{"compound": "La3IrIn", "space_group": "Pm-3m", "method": "DFT (PBE)", "mass density [g cm⁻³]": 6.83, "formation energy with respect to competing phases [meV per atom]": 132, "cohesive energy E_c [eV atom⁻¹]": 4.91, "electronic density of states at the Fermi level N(E_F) [per eV per atom]": 1.45}
{"compound": "Rb5GdO4", "space_group": "P21/m", "method": "r2SCAN meta-GGA", "mass density [g cm⁻³]": 4.66, "formation energy with respect to competing phases [meV per atom]": 1, "cohesive energy E_c [eV atom⁻¹]": 3.69}
{"compound": "ThHfN2", "space_group": "R-3m", "system": "(10-14) surface plane", "method": "RPBE", "ΔE_H (RPBE) [eV]": -0.50}
{"compound": "LaOs2Si2", "space_group": "I4/mmm", "method": "r2SCAN meta-GGA", "mass density [g cm⁻³]": 10.64, "formation energy with respect to competing phases [meV per atom]": -120, "cohesive energy E_c [eV atom⁻¹]": 6.66, "electronic density of states at the Fermi level N(E_F) [per eV per atom]": 0.42}
{"compound": "NaAs4O6I", "space_group": "P6/mmm", "system": "(0001) surface", "method": "r2SCAN+rVV10", "IE (semilocal DFT) [eV]": 6.09, "semilocal EA [eV]": 3.07}
{"compound": "Th2Ru2In", "space_group": "P4/mbm", "method": "DFT (PBE)", "magnetic moment per atom [μB per atom]": 0.00}
{"compound": "CsYSe2", "space_group": "P63/mmc", "method": "r2SCAN meta-GGA", "volume per atom [A^3/atom]": 32.5}
{"compound": "Rh3PbB", "space_group": "Pm-3m", "method": "r2SCAN meta-GGA", "calculated VBM–CBM gap [eV]": 0.00}
{"compound": "CuHgCl3", "space_group": "P21/m", "method": "r2SCAN+rVV10", "calculated smallest direct gap [eV]": 0.91}
{"compound": "BaReOsP2", "space_group": "I-4m2", "system": "(001) surface plane", "method": "r2SCAN meta-GGA", "γ_surf [J m⁻²]": 0.79}
{"compound": "LaMgAlS4", "space_group": "I222", "method": "r2SCAN meta-GGA", "volume per atom [A^3/atom]": 22.9}
{"compound": "Bi incorporated in Si(001) at ε = +1.3% under Cl exposure with Δμ(Cl) = −0.23 eV", "method": "r2SCAN meta-GGA", "surface free energy [J m⁻²]": 0.617, "chemical potential at which the surface clears [eV]": -1.01, "distance from a phase boundary [eV]": 0.78, "energy of segregation [eV]": -1.94}
{"compound": "ScHf10N12", "space_group": "P-31m", "system": "(10-10) surface plane", "method": "r2SCAN meta-GGA", "γ_surf [J m⁻²]": 2.43}
{"compound": "GaAlS3", "space_group": "P-3m1", "method": "r2SCAN+D4", "E_form [eV atom⁻¹]": -1.02}
{"compound": "Ba4Sr15O19", "space_group": "P-1", "method": "r2SCAN meta-GGA", "STH binding energy [eV]": 0.51, "STH level depth [eV]": 1.11}
{"compound": "K2Cu9S6", "space_group": "Pmm2", "method": "r2SCAN meta-GGA", "E_form [eV atom⁻¹]": -0.44}